Simulation summary

[r²SCAN+rVV10] Cmcm NiB(010) on P21/c ZrO2(110) (remark: this method failed a lab check: work of separation): work of separation = 1.09 J/m²